Computed values

AgLaP2Se6 monolayer, CuInP2S6 structure type, relaxed from polar initial geometry, dipole pointing downward | r2SCAN meta-GGA (remark: not checked against measurements) | valence band maximum with respect to the top-surface vacuum level -6.177 eV | CBM vs. vacuum (top surface) -4.019 eV
bilayer of H-WSTe (Te-W-S from the bottom) on H-WSTe (S-W-Te from the bottom) in AbA BcB stacking, stacking written from the bottom layer up, anion sites capitalized | DFT-LDA (remark: not checked against measurements) | valence band maximum with respect to the top-surface vacuum level -5.961 eV | CBM vs. vacuum (top surface) -4.858 eV